[SOGGA] CuCdInS3 (No. 8): formation energy = -0.50 eV per atom